Computed values

Q: What does r2SCAN give for BaSrAuGe3 (Fmmm)?
A: The magnitude of C_Q(Sr) is 6.98 MHz and the frequency of the uppermost Sr NQR line is 1.16 MHz.

Q: What does r2SCAN give for Pd3Ga (I4/mcm) (remark: metallic, and in good metals electrons carry most of the heat)?
A: The B/G ratio is 3.98, the P-wave velocity V_P is 4.54 km s⁻¹, the shear-wave speed c_s is 1.97 km s⁻¹, the average sound velocity is 2.23 km s⁻¹, the Debye temperature is 270 K and the κ_min is 0.78 W/m·K.

Q: What does r2SCAN with spin–orbit coupling give for Na4Sn2Si3O12 (R-3c)?
A: The valence-band spin-splitting energy is 0.00 meV, the valence-band spin-splitting coefficient α is 0.00 eV Å, the conduction-band spin splitting Δ_c is 0.00 meV and the conduction-band spin-splitting constant α is 0.00 eV Å.

Q: What does r2SCAN give for Y2Ni3 (Fdd2)?
A: The nearest-neighbour Ni–Ni distance is 2.40 Å and the NN Y–Ni separation is 2.81 Å.

Q: What does r2SCAN+U give for AgCo2GaF8 (C2/m)?
A: The V_zz(Ag) is 8.66 ×10²¹ V/m², the EFG asymmetry parameter η at the Ag site is 0.87, the V_zz(Co) is 8.19 ×10²¹ V/m², the EFG asymmetry parameter η at the Co site is 0.40, the magnitude of C_Q(Co) is 83.1 MHz and the frequency of the uppermost Co NQR line is 17.5 MHz.

Q: What does r2SCAN give for LuRhGe (Pnma)?
A: The Lu 5d partial density of states at the Fermi level per eV per Lu atom is 0.37, the Lu 4f partial density of states at the Fermi level per eV per Lu atom is 0.002, the Rh 4d partial density of states at the Fermi level per eV per Rh atom is 0.33, the Ge 4s partial density of states at the Fermi level per eV per Ge atom is 0.021 and the Ge 4p partial density of states at the Fermi level per eV per Ge atom is 0.25.

Q: What does r2SCAN+U give for Sr2MnTiO5 (Ima2)?
A: The net magnetic moment μ is 0.00 μB per atom.

Task: estimate the r2SCAN+rVV10 result for Na2AuSb2 (C2/m).
Answer: NN Au–Sb separation 2.71 Å and NN Na–Sb separation 3.20 Å

Task: estimate the r2SCAN result for filled skutterudite BaFe4Sb12.
Answer: E_f -0.12 eV/atom

Task: estimate the r2SCAN result for La2Pd3ZnAl4 (P-4m2).
Answer: hyperbolic bandwidth 0.00 eV and interband ε_2 averaged over 800–2500 nm 37

Task: estimate the r2SCAN result for Ba3BeON2 (P4/mmm).
Answer: volume per atom 20.7 A^3/atom

Q: What does r2SCAN+rVV10 give for Ba5Ga2N4 (Cmce)?
A: The compression modulus is 43 GPa.

Task: estimate the r2SCAN+rVV10 result for Cs3K2AuSb2 (R-3m).
Answer: E_above_hull 0.0 meV atom⁻¹, cohesive energy E_c 2.33 eV/atom, density 4.76 g/cm^3 and heat of formation with spin-orbit effects included -0.632 eV/atom

Q: What does r2SCAN+rVV10 give for Y2OTe2 (C2/m)?
A: The energy separation ΔE to the next valence band is 0.01 eV.

Task: estimate the r2SCAN result for V4Ge2C (Pbam).
Answer: Re ε_r at 633 nm wavelength 3.4 and ε″(633 nm) 27

Task: estimate the r2SCAN+rVV10 result for Y6IrTe2 (P-62m).
Answer: Ir magnetic moment 0.04 Bohr magnetons